Computed values

r2SCAN molecular dynamics gives one impact of a neutral 25 eV Ar atom on β-Si3N4(0001) surface with 6.0 OH/nm² and 6.0 NH/nm² (normal incidence, trajectory passing 1.51 Å from a H atom 1.1 Å above the top and 0.44 Å from a H atom 0.5 Å above the top, slab at 0 K, depth measured down from the host's highest atom, negative above it) (remark: one trajectory, not a mean) a kinetic energy of the projectile (at 39.9 fs) of 3.12 eV, a kinetic energy of the projectile (at 59.6 fs) of 1.01 eV, a kinetic energy of the projectile (at 94 fs) of 3.51 eV, a kinetic energy of the projectile (at 122.6 fs) of 4.23 eV, a kinetic energy of the projectile (at 149.9 fs) of 4.58 eV and a kinetic energy of the projectile (at 177.1 fs) of 4.62 eV.
r2SCAN molecular dynamics gives one impact of a neutral 15 eV Ar atom on initially bare Si(100), with buckled dimers (p(2×2)), after adding 10.2 Cl per nm² (incident along the normal, aimed at a point 0.1 Å from the highest atom, which is Cl, on a line that passes 0.10 Å from Cl 1.0 Å above the top and 1.68 Å from Si at the top, slab at 0 K, depths below the host's highest atom, negative above it) (remark: one trajectory, not a mean) a kinetic energy of the projectile (at 1.3 fs) of 15.01 eV, a kinetic energy of the projectile (at 8.9 fs) of 14.90 eV, a kinetic energy of the projectile (at 16.7 fs) of 13.74 eV, a kinetic energy of the projectile (at 25.3 fs) of 7.22 eV, a kinetic energy of the projectile (at 27.5 fs) of 4.92 eV and a kinetic energy of the projectile (at 66.9 fs) of 0.02 eV.